{"formula": "KNa7B4O10", "sg": "P1", "xc": "MACE-MPA-0 (machine-learned potential)", "energy of formation [eV per atom]": -2.20}